DFT results

the (110) ThSi2-type barium digermanide surface (film thickness 5.0 Å) was studied in PBEsol, where its γ<sub>surf</sub> equals 0.54 J/m².